* 2H-phase WSe2 (P63/mmc) with 2.08% S-for-Se substitution (dopant concentration 6.7×10²⁰ cm⁻³), bulk layered compound, periodic impurities in the neutral charge state, lattice vectors from r2SCAN+rVV10 before doping, SOC off: r2SCAN on r2SCAN+rVV10 geometries (remark: not checked against measurements) energy of the conduction-band valley on the K→H line at 0.25 of its length relative to the CB minimum, undoped host 0.255 eV, change on doping in the energy of the conduction valley at 0.25 of the way from K to H relative to the band edge -0.018 eV, depth of the K hole valley below the top of the valence band in the undoped host 0.225 eV, doping-induced change in the depth of the K valence valley below the VBM 0.013 eV
* 2H-phase MoSe2 (P63/mmc) with 1% P-for-Se substitution (dopant concentration 3.2×10²⁰ cm⁻³), bulk layered compound, periodic impurities in the neutral charge state, lattice vectors from r2SCAN+rVV10 before doping, SOC off: r2SCAN on r2SCAN+rVV10 geometries (remark: not checked against measurements) energy of the conduction-band valley on the K→H line at 0.25 of its length relative to the CB minimum, undoped host 0.179 eV, change on doping in the energy of the conduction valley at 0.25 of the way from K to H relative to the band edge -0.011 eV, depth of the K hole valley below the top of the valence band in the undoped host 0.323 eV, doping-induced change in the depth of the K valence valley below the VBM 0.027 eV
* 2H-MoSe2 (P63/mmc) substitutionally doped with vanadium to 6.7×10²⁰ cm⁻³ (4.17% of the molybdenum sites), bulk layered compound, periodic impurities in the neutral charge state, lattice vectors from r2SCAN+rVV10 before doping, SOC off: r2SCAN on r2SCAN+rVV10 geometries (remark: not checked against measurements) energy of the conduction-band valley on the K→H line at 0.25 of its length relative to the CB minimum, undoped host 0.179 eV, change on doping in the energy of the conduction valley at 0.25 of the way from K to H relative to the band edge -0.023 eV, depth of the K hole valley below the top of the valence band in the undoped host 0.323 eV, doping-induced change in the depth of the K valence valley below the VBM -0.066 eV